DFT results

| formula | symmetry | system | method | remark | surface energy σ [J/m²] |
|---|---|---|---|---|---|
| orthorhombic Ga5Co2Ba (100) | Immm, no. 71 | 10.1 Å film | r²SCAN+rVV10 | - | 1.34 |
| rhombohedral Ni3Ba (11-20) | R-3m, no. 166 | 8.1 Å film | r²SCAN+rVV10 | doubtful: the cells may be in different spin or electronic states, so their differences needn't come from the stated change | 1.47 |
| β-strontium carbodiimide (11-20) | - | 7.9 Å film | HSE | - | 0.58 |
| monoclinic Cr2MnAg2S6 (010) | C2/m, no. 12 | 10.2 Å film | HSE | - | 0.61 |
| hexagonal NiCoAs (10-10) | P-62m, no. 189 | 5.2 Å film | r²SCAN | - | 1.52 |
| Y3GeC | Cmcm | (100) surface, 3.7 Å film | GGA-PBEsol | doubtful: the cells may differ in a second way, such as a distortion that only some of them made, so their differences needn't come from the stated change | 1.11 |
| orthorhombic ordered Mg0.5Cd0.5O (010) | Pmmn, no. 59 | 9.0 Å film | MS0 | doubtful: it includes the strain energy of another functional's geometry | 0.66 |
| monoclinic Bi2In6Au (110) | P2/m, no. 10 | 7.6 Å film | WC | doubtful: it includes the strain energy of another functional's geometry | 0.38 |
| orthorhombic CuZrSi (001) | Pnma, no. 62 | 10.8 Å film | MACE-MPA-0 (machine-learned potential) | - | 1.90 |
| tetragonal NiCs2Br5 (100) | I4mm, no. 107 | 7.5 Å film | r²SCAN | - | 0.13 |
| Ca3SeC3 | P-6m2 | (11-20) surface, 8.1 Å film | r²SCAN+D3(BJ)-ATM | - | 0.94 |
| monoclinic Cu5Ge (100) | C2/m, no. 12 | 11.4 Å film | HSE12s | doubtful: it includes the strain energy of another functional's geometry | 1.25 |
| hexagonal V3Se4 (0001) | P63/m, no. 176 | 6.6 Å film | r²SCAN | - | 0.83 |
| orthorhombic ordered In0.6Al0.4P0.6As0.4 (100) | Imm2, no. 44 | 8.2 Å film | HSE | - | 0.68 |
| tetragonal MnLaSi (100) | P4/nmm, no. 129 | 6.0 Å film | GGA-PBEsol | - | 1.36 |
| monoclinic ordered Cd0.4Zn0.6S (010) | Cm, no. 8 | 3.9 Å film | r²SCAN+D3(BJ) | - | 0.53 |
| monoclinic Sn3CuAu2 (100) | C2/m, no. 12 | 19.5 Å film | HSE | doubtful: it includes the strain energy of another functional's geometry | 0.82 |
| tetragonal Bi2AuY (101) | P4/nmm, no. 129 | 8.3 Å film | r²SCAN | doubtful: it includes the strain energy of another functional's geometry | 0.55 |
| orthorhombic In2PdLa (001) | Cmcm, no. 63 | 18.7 Å film | r²SCAN+D3(BJ)+SOC | doubtful: it includes the strain energy of another functional's geometry | 1.29 |
| Ca3N2 | P-3m1 | (10-11) surface, 8.9 Å film | MS2 | doubtful: it includes the strain energy of another functional's geometry | 0.76 |
| orthorhombic Ni3V (001) | Pmmn, no. 59 | 8.7 Å film | HSE12 | doubtful: it includes the strain energy of another functional's geometry | 2.45 |
| orthorhombic SnSTe (110) | Imma, no. 74 | 5.5 Å film | GGA-PBEsol | - | 0.27 |
| tetragonal CuNiZr4 (100) | I422, no. 97 | 13.1 Å film | r²SCAN | - | 1.90 |
| tetragonal InPd4Y5 (101) | P4/mmm, no. 123 | 13.7 Å film | PET-OMAD-S (machine-learned potential) | - | 1.37 |
| hexagonal Al3AuY3Si2 (10-10) | P-62m, no. 189 | 17.9 Å film | mBEEF | doubtful: it includes the strain energy of another functional's geometry | 1.00 |
| hexagonal PtSrAs (11-20) | P-6m2, no. 187 | 6.4 Å film | MACE-MPA-0 (machine-learned potential) | - | 0.90 |
| cubic Al5S8 (001) | F-43m, no. 216 | 9.8 Å film | GGA-PBEsol | - | 0.21 |
| YScInN3 | Pmmn | (010) surface, 9.4 Å film | GGA-PBEsol | - | 0.98 |
| tetragonal HgGeSb2 (110) | I-42d, no. 122 | 6.7 Å film | GGA-PBEsol | - | 0.43 |
| Ti3Pd3Ge2Si | P-62m | (10-10) surface, 17.0 Å film | r²SCAN | - | 2.10 |
| orthorhombic ordered Hf0.5Zr0.5Ge (010) | Pmc21, no. 26 | 10.7 Å film | r²SCAN | - | 2.20 |
| ScAgTe2 | P-421m | (001) surface, 18.2 Å film | PET-OMat-S+D3(BJ) (machine-learned potential) | - | 0.53 |